With DD-PBE0 on HSE06 geometries, we obtain for a vanadium-for-Ga substitution in β-gallium sesquioxide [C2/m, #12] (charge 0, spin 1, on the Ga site with 6 O at a mean 2.00 Å, about Cs symmetry, nucleus: Ga with 6 O at 1.94 to 2.08 Å, 3.11 Å from the atom with the most spin, mean of 2 alike) (remark: the isotropic part lacks core polarization) a gallium-69 contact hyperfine constant of 17.6 MHz and an axial hyperfine coupling constant b of ⁶⁹Ga (with A∥ = a + 2b) of 0.79 MHz.